Computed values

r2SCAN meta-GGA predicts that GaN (P63mc) with Bi on 1.39% of the N sites (6.1×10²⁰ cm⁻³) (periodic array of neutral dopants, at the undoped r2SCAN lattice, no spin-orbit coupling) (remark: not checked against measurements) has a calculated mean energy of the Bi p level in the gap (above the valence band edge) of 0.93 eV, a calculated bottom of the Bi p level in the gap (above the valence band edge) of 0.83 eV, a calculated top of the Bi p level in the gap (above the valence band edge) of 1.04 eV, a filling of the Bi p level in the gap of 100 % and a share on Bi of the Bi p level in the gap of 33 %.